First-principles data

Compound	Space group	System	Theory	Remark	Surface energy [J/m²]
GaSn2Sb	I-42d	(110) surface, 4.5 Å film	MS-B86bl	doubtful: it includes the strain energy of another functional's geometry	0.46
ZrCuGa	P-6m2	(11-20) surface, 4.1 Å film	HISS	doubtful: it includes the strain energy of another functional's geometry	1.91
Pt6Ga8Si	R-3	(0001) surface, 10.5 Å film	PET-MAD-S 1.6 (machine-learned potential)	-	1.19
Ni₂Y₂Se(101̄1) surface	R3̄m	thickness t = 13.4 Å	r2SCAN	-	1.48
ZnAu₂Y₃(1 1 0) surface	P4/mmm	thickness t = 12.6 Å	HSEsol	doubtful: it includes the strain energy of another functional's geometry	1.17
InAgPdHf(1 1 0) surface	F4̄3m	thickness t = 4.7 Å	HSE06	doubtful: it includes the strain energy of another functional's geometry	1.21
Ni₂V₃(0 0 1) surface	I4/mmm	thickness t = 9.5 Å	PBEsol	-	3.27
trigonal InNa₃Cl₆(0001) surface	-	thickness t = 6.2 Å	r²SCAN+D4	-	0.23